{"formula": "B2 FeCo", "sg": "Pm-3m", "xc": "PBE", "highest magnetic moment on any atom [Bohr magnetons]": 2.81, "magnetisation μ_0M [T]": 2.30, "absolute DOS spin polarization at E_F [%]": 58, "energy of the lowest non-ferromagnetic order relative to the ferromagnetic state [meV per magnetic atom]": 152, "measured": "ordered moment = 3.05 μB (ordered CsCl type, for Fe, approximate), saturation magnetisation = 2.433 T (wairauite)"}
{"formula": "Ca₂CrRuO₆", "sg": "#14", "xc": "r2SCAN+rVV10", "highest magnetic moment on any atom [Bohr magnetons]": 2.15, "magnetisation μ_0M [T]": 0.00, "energy of the lowest non-ferromagnetic order relative to the ferromagnetic state [meV per magnetic atom]": -212}
{"formula": "ScMoO₃", "sg": "#161", "xc": "r2SCAN+U", "highest magnetic moment on any atom [Bohr magnetons]": 1.71, "magnetisation μ_0M [T]": 0.00, "energy of the lowest non-ferromagnetic order relative to the ferromagnetic state [meV per magnetic atom]": -38.4}
{"formula": "K4Cu4AlF15", "sg": "P21/m", "xc": "r²SCAN", "highest magnetic moment on any atom [Bohr magnetons]": 0.74, "magnetisation μ_0M [T]": 0.00, "energy of the lowest non-ferromagnetic order relative to the ferromagnetic state [meV per magnetic atom]": -69}